Calculated properties

When glassy Ge-doped In2O3 (20 cation % Ge) is calculated with r2SCAN+rVV10 (remark: a learned potential made the glass), the mass density (ρ) is 6.393 g/cm3, the elastic modulus is 95.8 GPa, the average cation CN is 5.42, the average distance between bonded atoms is 2.098 Å and the energy of formation is -1.78 eV atom⁻¹.
When glassy germanium-arsenic-selenium (43 at.% Ge, 17 at.% As and 40 at.% Se) is calculated with r2SCAN+rVV10 (remark: a learned potential made the glass), the mass density (ρ) is 4.718 g/cm3, the elastic modulus is 31.3 GPa, the average coordination number is 3.03, the average distance between bonded atoms is 2.461 Å and the energy of formation is -0.0681 eV atom⁻¹.
When glassy Ge2S3 is calculated with r2SCAN+rVV10 (remark: a learned potential made the glass), the mass density (ρ) is 3.140 g/cm3, the elastic modulus is 25.5 GPa, the average coordination number is 2.75, the average distance between bonded atoms is 2.272 Å and the energy of formation is -0.247 eV atom⁻¹.
We ran r2SCAN+rVV10 on amorphous Si50Na31Ti19 oxide (remark: a learned potential made the glass) and found that its mass density (ρ) is 2.618 g/cm3, its elastic modulus is 56.3 GPa, its average cation CN is 4.68, its average distance between bonded atoms is 1.984 Å and its energy of formation is -2.90 eV atom⁻¹.
When glassy Si-Mg-La-O (cation ratio Si:Mg:La = 66:19:15) is calculated with r2SCAN+rVV10 (remark: a learned potential made the glass), the mass density (ρ) is 3.240 g/cm3, the elastic modulus is 76.7 GPa, the average cation CN is 4.59, the average distance between bonded atoms is 1.912 Å and the energy of formation is -3.10 eV atom⁻¹.
We ran r2SCAN+rVV10 on amorphous Ge32Se39Te29 (remark: a learned potential made the glass) and found that its mass density (ρ) is 4.715 g/cm3, its elastic modulus is 18.3 GPa, its average coordination number is 2.63, its average distance between bonded atoms is 2.495 Å and its energy of formation is -0.0906 eV atom⁻¹.
We ran a learned potential on glassy germanium-arsenic-tellurium-selenium (33 at.% Ge, 27 at.% As, 32.8 at.% Te and 7.2 at.% Se) and found that its mass density (ρ) is 5.042 g/cm3, its number density is 33.10 atoms/nm³ and its average coordination number is 2.993.
When glassy Si-Ca-Al-O (cation ratio Si:Ca:Al = 73:16:11) is calculated with r2SCAN+rVV10 (remark: a learned potential made the glass), the mass density (ρ) is 2.410 g/cm3, the elastic modulus is 68.0 GPa, the average cation CN is 4.30, the average distance between bonded atoms is 1.803 Å and the energy of formation is -3.06 eV atom⁻¹.